DFT results

r2SCAN run on Pd2PtFe5 (#65) finished: density ρ = 10.60 g/cm3, average nearest-neighbor distance = 2.622 Å, cell length a = 7.372 Å, unit-cell edge length b = 7.610 Å, c = 3.837 Å, average nearest-neighbor distance at the 12-coordinate Fe site = 2.670 Å
HSE06 run on MgZn2HgS4 (#82) finished: density ρ = 4.569 g/cm3, average nearest-neighbor distance = 2.391 Å, cell length a = 5.628 Å, c = 11.10 Å, average nearest-neighbor distance at the 4-coordinate S site = 2.429 Å